Computed values

elementary step CH3CH* → CH3C* + H* at the Ni/Si-terminated (111) surface of NiSi; harmonic transition-state theory on RPBE//rev-vdW-DF2; log10 of the forward rate constant in s⁻¹ (200 °C) 2.8; log10 of the forward rate constant in s⁻¹ (300 °C) 4.7; log10 of the forward rate constant in s⁻¹ (400 °C) 6.0; log10 of the backward rate constant in s⁻¹ (300 °C, per site at unit coverages) 4.2
elementary step Hf(NH)Cl3* → HfNCl3* + H* at the Hf/N-terminated (100) surface of HfN; harmonic transition-state theory on RPBE//rev-vdW-DF2 (remark: the program warned about an electronic state); log10 of the forward rate constant in s⁻¹ (200 °C) -5.7; log10 of the forward rate constant in s⁻¹ (300 °C) -2.5; log10 of the forward rate constant in s⁻¹ (400 °C) -0.2; log10 of the backward rate constant in s⁻¹ (300 °C, per site at unit coverages) -1.2
SiCH3* dissociation to CH3* + Si* at the (111) surface of nickel; harmonic transition-state theory on RPBE//rev-vdW-DF2; log10 of the forward rate constant in s⁻¹ (200 °C) -4.1; log10 of the forward rate constant in s⁻¹ (300 °C) -1.1; log10 of the forward rate constant in s⁻¹ (400 °C) 1.0; log10 of the backward rate constant in s⁻¹ (300 °C, per site at unit coverages) 8.2
AlH(CH3)I_ads → AlH(CH3)_ads + I_ads on aluminum-terminated Al3Ti(110); harmonic transition-state theory on r2SCAN+rVV10//rev-vdW-DF2 (remark: the same calculation in rev-vdW-DF2 missed its lab check on barriers); log10 of the forward rate constant in s⁻¹ (200 °C) 11.2; log10 of the forward rate constant in s⁻¹ (300 °C) 11.3; log10 of the forward rate constant in s⁻¹ (400 °C) 11.4; log10 of the backward rate constant in s⁻¹ (300 °C, per site at unit coverages) 11.7; log10 of the reaction probability per collision from the gas (300 °C) 0.0